Computed values

cubic TiIrCo<sub>4</sub> (F-43m, no. 216) (+1.2% [001] uniaxial strain) was studied in PBEsol+DMFT, where its maximum long-time d-shell magnetic moment in the paramagnetic phase equals 0.618 μ_B, its maximum instantaneous local moment of a d shell equals 1.605 μ_B and its ratio of the quasiparticle effective mass to the band mass equals 1.821.
Within PBEsol+DMFT, monoclinic MnAu<sub>6</sub>Ag<sub>2</sub> (C2/m, no. 12) ((100) in-plane biaxial strain of +1.2%) is found to have a maximum long-time d-shell magnetic moment in the paramagnetic phase of 3.939 μ_B and a maximum instantaneous local moment of a d shell of 4.015 μ_B.
Within PBEsol+DMFT, TaNbMn2Ni4 (P4/mmm) (+1% uniaxial strain along [001]) is found to have a maximum long-time d-shell magnetic moment in the paramagnetic phase of 2.130 μ_B and a maximum instantaneous local moment of a d shell of 2.751 μ_B.
rhombohedral MnHfF<sub>6</sub> (R-3, no. 148) was studied in PBEsol+DMFT, where its maximum long-time d-shell magnetic moment in the paramagnetic phase equals 4.913 μ_B and its maximum instantaneous local moment of a d shell equals 4.921 μ_B.
orthorhombic ordered W<sub>0.5</sub>Mo<sub>0.5</sub>Te<sub>2</sub> (Amm2, no. 38) was studied in PBEsol+DMFT, where its maximum long-time d-shell magnetic moment in the paramagnetic phase equals 0.000 μ_B and its maximum instantaneous local moment of a d shell equals 1.780 μ_B.
Within PBEsol+DMFT, trigonal HfVS<sub>3</sub>Te (P3m1, no. 156) is found to have a maximum long-time d-shell magnetic moment in the paramagnetic phase of 1.210 μ_B, a maximum instantaneous local moment of a d shell of 2.127 μ_B and a ratio of the quasiparticle effective mass to the band mass of 2.277.
Within PBEsol+DMFT, MnFeGe (Pmmn) is found to have a maximum long-time d-shell magnetic moment in the paramagnetic phase of 3.030 μ_B and a maximum instantaneous local moment of a d shell of 3.301 μ_B.
cubic TiMnCo<sub>4</sub> (F-43m, no. 216) was studied in PBEsol+DMFT, where its maximum long-time d-shell magnetic moment in the paramagnetic phase equals 3.554 μ_B and its maximum instantaneous local moment of a d shell equals 3.709 μ_B.
Within PBEsol+DMFT, monoclinic BaLaFeSbO<sub>6</sub> (Cm, no. 8) is found to have a maximum long-time d-shell magnetic moment in the paramagnetic phase of 3.823 μ_B and a maximum instantaneous local moment of a d shell of 3.848 μ_B.
trigonal Nb<sub>2</sub>Co<sub>4</sub>Si<sub>3</sub> (P-3m1, no. 164) (keeping the Nb<sub>2</sub>Co<sub>4</sub>Al<sub>3</sub> lattice) was studied in PBEsol+DMFT, where its maximum long-time d-shell magnetic moment in the paramagnetic phase equals 0.684 μ_B, its maximum instantaneous local moment of a d shell equals 1.702 μ_B and its ratio of the quasiparticle effective mass to the band mass equals 1.913.
tetragonal MnPd<sub>4</sub>CuGa<sub>2</sub> (P4/mmm, no. 123) was studied in PBEsol+DMFT, where its maximum long-time d-shell magnetic moment in the paramagnetic phase equals 3.901 μ_B and its maximum instantaneous local moment of a d shell equals 3.998 μ_B.
Within PBEsol+DMFT, Mn4Fe3Pd (Fmmm) is found to have a maximum long-time d-shell magnetic moment in the paramagnetic phase of 2.689 μ_B and a maximum instantaneous local moment of a d shell of 3.112 μ_B.
Within PBEsol+DMFT, CrMoPt2Ni12 (Cmmm) is found to have a maximum long-time d-shell magnetic moment in the paramagnetic phase of 2.400 μ_B, a maximum instantaneous local moment of a d shell of 3.034 μ_B and a ratio of the quasiparticle effective mass to the band mass of 2.322.
Within PBEsol+DMFT, tetragonal FePd<sub>6</sub>Mn (P4/mmm, no. 123) is found to have a maximum long-time d-shell magnetic moment in the paramagnetic phase of 4.088 μ_B and a maximum instantaneous local moment of a d shell of 4.170 μ_B.
Within PBEsol+DMFT, PdNi2InSb (P3m1) (+1% biaxial strain in the (0001) plane) is found to have a maximum long-time d-shell magnetic moment in the paramagnetic phase of 0.100 μ_B, a maximum instantaneous local moment of a d shell of 0.986 μ_B and a ratio of the quasiparticle effective mass to the band mass of 1.299.
tetragonal MgCu<sub>2</sub>WN<sub>4</sub> (I-42m, no. 121) (-1.5% [100] uniaxial strain) was studied in PBEsol+DMFT, where its maximum long-time d-shell magnetic moment in the paramagnetic phase equals 0.026 μ_B, its maximum instantaneous local moment of a d shell equals 0.489 μ_B and its ratio of the quasiparticle effective mass to the band mass equals 1.014.
orthorhombic Ru<sub>4</sub>Co<sub>2</sub>PtNi (Amm2, no. 38) was studied in PBEsol+DMFT, where its maximum long-time d-shell magnetic moment in the paramagnetic phase equals 0.784 μ_B, its maximum instantaneous local moment of a d shell equals 1.650 μ_B and its ratio of the quasiparticle effective mass to the band mass equals 1.693.
Within PBEsol+DMFT, LaCo2Ge2 (I4/mmm) is found to have a maximum long-time d-shell magnetic moment in the paramagnetic phase of 0.279 μ_B, a maximum instantaneous local moment of a d shell of 1.435 μ_B and a ratio of the quasiparticle effective mass to the band mass of 1.409.
Within PBEsol+DMFT, cubic VPt<sub>7</sub> (Fm-3m, no. 225) is found to have a maximum long-time d-shell magnetic moment in the paramagnetic phase of 1.364 μ_B, a maximum instantaneous local moment of a d shell of 2.257 μ_B and a ratio of the quasiparticle effective mass to the band mass of 1.447.
tetragonal Ru<sub>4</sub>FeAl<sub>3</sub> (P4/mmm, no. 123) (-0.75% [001] uniaxial strain) was studied in PBEsol+DMFT, where its maximum long-time d-shell magnetic moment in the paramagnetic phase equals 2.296 μ_B, its maximum instantaneous local moment of a d shell equals 2.616 μ_B and its ratio of the quasiparticle effective mass to the band mass equals 1.621.
Within PBEsol+DMFT, trigonal PtCuNi (P3m1, no. 156) is found to have a maximum long-time d-shell magnetic moment in the paramagnetic phase of 0.552 μ_B, a maximum instantaneous local moment of a d shell of 1.054 μ_B and a ratio of the quasiparticle effective mass to the band mass of 2.121.
Within PBEsol+DMFT, monoclinic FeCo<sub>3</sub>B<sub>4</sub> (Pm, no. 6) (under uniaxial strain of -2.25% in the [010] direction, other dimensions fixed) is found to have a maximum long-time d-shell magnetic moment in the paramagnetic phase of 0.554 μ_B, a maximum instantaneous local moment of a d shell of 1.758 μ_B and a ratio of the quasiparticle effective mass to the band mass of 1.606.
Zr3Pt2NiGe3 (P3m1) (-1% biaxial strain in the (11-20) plane) was studied in PBEsol+DMFT, where its maximum long-time d-shell magnetic moment in the paramagnetic phase equals 0.016 μ_B and its maximum instantaneous local moment of a d shell equals 1.017 μ_B.
Within PBEsol+DMFT, tetragonal CsCuBr<sub>2</sub>I (I4/mmm, no. 139) (keeping the CsAgBr<sub>2</sub>I lattice) is found to have a maximum long-time d-shell magnetic moment in the paramagnetic phase of 0.012 μ_B and a maximum instantaneous local moment of a d shell of 0.422 μ_B.